Crystal	Symmetry	Case	experimental value	Functional	Remark	Surface energy [J/m2]
monoclinic Hf₃PTe₃	P2₁/m, No. 11	(010) facet, d_slab = 7.6 Å	-	vdW-DF-cx	doubtful: it includes the strain energy of another functional's geometry	1.19
tetragonal Co-Ni compound CoNi₄	I4/m, No. 87	(110) facet, d_slab = 11.6 Å	-	TM	doubtful: it includes the strain energy of another functional's geometry	3.17
wurtzite gallium phosphide	-	(11-20) facet, d_slab = 5.7 Å	GaP (F-43m): surface energy 2 J/m² (single crystal, (111) face, indentation bend fracture)	PET-OMAD-S+D3(BJ) (machine-learned potential)	-	1.13
tetragonal silver mercury aluminum selenide (AgHg₂AlSe₄)	I-42m, No. 121	(100) facet, d_slab = 9.0 Å	-	r²SCAN	-	0.31
monoclinic ordered Cd₀.₈Hg₀.₂Te	Cm, No. 8	(010) facet, d_slab = 4.6 Å	-	HSE	-	0.17
Ca8Ga2Si	C2/m	(100) surface, 8.5 Å film	-	MACE-MPA-0 (machine-learned potential)	-	0.64
tetragonal calcium nickel silicide (CaNiSi₃)	I4mm, No. 107	(100) facet, d_slab = 4.0 Å	-	DFT-LDA	doubtful: it includes the strain energy of another functional's geometry	1.45
trigonal ordered Cs₁.₅Rb₀.₅NaAs	P3m1, No. 156	(11-20) facet, d_slab = 10.8 Å	-	GGA-PBEsol	-	0.27
monoclinic Al₂Cs₂P₂S	C2/m, No. 12	(110) facet, d_slab = 11.2 Å	-	r²SCAN	-	0.38
SrGa2Al	Pnma	(110) surface, 9.1 Å film	-	PET-OMat-S (machine-learned potential)	-	0.72
rhombohedral GST124	R-3m, No. 166	(10-11) facet, d_slab = 11.0 Å	-	GGA-PBEsol	-	0.35
trigonal cesium thallium zinc antimonide (CsTlZn₂Sb₂)	P-3m1, No. 164	(11-20) facet, d_slab = 4.5 Å	-	HSE	-	0.32